First-principles data

Crystal & Case & Theory & Remark & O–W bond length [Å] & r(O_ads–Mo_surf) [Å] & Δz above the uppermost heavy atom of the adsorbate-free surface [Å] \\
\hline
bare Mo(110) & O atom (in Cl3OW; bonded to W, and to Mo of the surface) of reacted WOCl4 (split into Cl3OW (on Mo) and Cl (on Mo)), coverage 0.89 per nm² & r²SCAN+rVV10 & other products may be lower & 1.82 & 2.01 & 2.1 \\